{"formula": "ZrNiGeAs", "sg": "P4/nmm", "xc": "PET-OMat-S (machine-learned potential)", "remark": "without LO-TO splitting", "maximum zone-center phonon frequency (no LO-TO splitting) [cm⁻¹]": 251}
{"formula": "TaSi5Ge6", "sg": "C222", "xc": "r2SCAN meta-GGA", "average volume per atom [Å3/atom]": 22}
{"formula": "SeO2", "sg": "Pmc2_1", "case": "-1% (010) biaxial strain", "xc": "r²SCAN+D3(BJ)", "remark": "doubtful", "electron band mass [m0]": 1.48}
{"formula": "Al2Si2TeSe", "sg": "P2/m", "xc": "HSE06 hybrid DFT", "calculated energy band gap [eV]": 1.6}
{"formula": "NiFe", "sg": "Pm-3m", "xc": "EAM (force field)", "ΔE (vs. P42/mmc phase) [meV atom⁻¹]": -3.86}
{"formula": "RhV", "sg": "P4/mmm", "case": "sheared by +3.38% between the [110] and [001] axes", "xc": "GW (G0W0@PBEsol)", "density of electronic states g(E) within roughly 0.2 eV on either side of the Fermi level [states/eV per atom]": 1.034, "Fermi-surface average of vF [10⁵ m/s]": 4.354}
{"formula": "Re3W2S6Se4", "sg": "Cm", "case": "at p = 4 GPa", "xc": "rev-vdW-DF2", "average volume per atom [Å3/atom]": 18}
{"formula": "In5Mn4Fe", "sg": "P4/mmm", "xc": "DFT (PBEsol)", "net spin moment [μB/atom]": 1.3}